Relaxed structures from a DFT study of an ordered monolayer of the sulfonic acid C4H10O3S (R-SO3H → RSO3* + H*, R = butyl, H* on a surface anion) on bare β-Ga2O3(010)

They can include metastable forms, forms that only their symmetry keeps from distorting, and reference structures, such as a clean host or a free molecule. Many lattices were held, and may come from another functional. Learned potentials proposed many of the starting structures, and made any amorphous part.

A slab (4 C, 24 Ga, 10 H, 39 O and 1 S atoms), relaxed in rev-vdW-DF2 with the first 20 atoms held:
78
Lattice="2.8843 11.8541 0 -5.7975 0 0 0 0 36" pbc="T T F"
O -4.342 0.069 1.014
O -4.298 3.641 1.036
O -1.664 3.983 1
O -1.263 7.878 1
O 1.372 8.219 1.035
O 1.416 11.791 1.014
Ga -4.383 1.8 1.404
Ga -0.049 4.481 1.366
Ga -2.877 7.38 1.366
Ga 1.456 10.06 1.404
Ga -1.458 0.983 2.488
Ga -2.792 4.064 2.47
Ga -0.135 7.796 2.471
Ga -1.469 10.877 2.488
O 0.099 5.854 2.574
O -3.025 6.006 2.574
O 0.068 2.008 2.723
O -2.979 2.07 2.684
O 0.053 9.79 2.684
O -2.995 9.852 2.723
O -4.223 3.861 4.149
O -1.601 4.039 4.075
O -1.312 7.809 4.077
O 1.311 7.994 4.148
O -1.5 0.038 4.151
Ga 0.016 4.916 4.212
Ga -2.93 6.943 4.219
O -1.426 11.83 4.151
Ga -4.482 1.882 4.262
Ga 1.556 9.977 4.289
Ga -2.773 4.021 5.585
Ga -0.13 7.85 5.589
Ga -1.468 0.99 5.736
O -3.037 2.04 5.74
O -2.967 5.921 5.741
O 0.044 5.927 5.734
O 0.122 9.822 5.73
Ga -1.439 10.855 5.735
O 0.14 1.889 5.8
O -3.069 10.005 5.814
O -1.534 3.924 7.131
O -1.388 7.9 7.102
O -4.29 3.879 7.179
O 1.358 7.967 7.163
Ga -4.429 1.898 7.307
O -1.528 0.07 7.389
Ga -0.018 4.979 7.358
Ga -2.915 6.89 7.369
Ga 1.615 9.945 7.445
O -1.369 11.825 7.373
Ga -2.86 4.148 8.466
Ga -0.076 7.718 8.455
Ga -1.589 1.194 8.846
O 0.077 9.542 8.814
Ga -1.444 10.585 8.801
O 0.081 2.037 8.86
O -3.054 2.311 8.852
O -2.922 5.884 8.902
O -0.005 5.975 8.893
O -3.051 9.849 8.923
H -5.188 1.897 9.675
O -1.058 11.593 10.452
O -1.596 0.49 10.601
H 1.215 9.735 10.748
S 0.143 11.694 11.37
C 0.807 10.075 11.714
H -2.58 8.744 11.855
H -0.043 9.441 12.013
O -3.066 0.541 12.576
H 2.561 11.011 12.576
C -3.084 8.872 12.831
C 1.889 10.162 12.792
H -3.752 7.999 12.943
H 1.428 10.359 13.773
H -1.409 8.005 13.939
H -1.43 9.792 13.922
C -2.063 8.889 13.97
H -2.565 8.899 14.95
